formula & symmetry & system & functional & result \\
\hline
D03-ordered Fe3Co (111) surface & - & - & DFT-r2SCAN & surface energy per unit area 2.87 J m⁻² \\
MnAg2 & Immm & double counting: following, bands: r2scan, kelvin: 600 & r2SCAN+DMFT at 600 K, paramagnetic, with an assumed rate for phonons & paramagnetic ρ_DMFT(600 K) 35 μΩ-cm; Seebeck coefficient S of the paramagnetic phase at T = 600 K from DMFT 16 μV K⁻¹ \\